Simulation summary

## reaction AlH3(N(CH3)3)* → AlH3* + N(CH3)3* on Rh(111) precovered with 1.3 hfac per nm², 1.57 nm² cell, hfac: hexafluoroacetylacetonate
harmonic transition-state theory on r²SCAN+rVV10//rev-vdW-DF2 results
remark: the same calculation in rev-vdW-DF2 missed its lab check on clean surfaces' barriers; only an estimate, as no saddle converged; the slab's lower magnetic state isn't used; may be too fast, as any rise to the separated fragments isn't counted
log10(reaction probability per collision from the gas) at 300 °C, site blocking by the layer ignored: 0.0

## reaction Ru(C6H6)(tmm)* → Ru(cyclo[CCHCHCHCHCH])(tmm)* + H* on Ru(0001) precovered with 10.1 O per nm², 1.59 nm² cell, tmm: trimethylenemethane
harmonic transition-state theory on optB88-vdW//rev-vdW-DF2 results
remark: the same calculation in rev-vdW-DF2 missed its lab check on clean surfaces' barriers; any barrier to entering the layer is left out; may be too fast, as any rise to the separated fragments isn't counted
log10(reaction probability per collision from the gas) at 300 °C, site blocking by the layer ignored: -1.9

## the reaction H2O2* → 2 OH* on Mo(110) precovered with 12.5 CO per nm², 1.12 nm² cell
harmonic transition-state theory on RPBE//rev-vdW-DF2 results
remark: any barrier to entering the layer is left out; no saddle was found on the path
log10(reaction probability per collision from the gas) at 300 °C, site blocking by the layer ignored: -13.6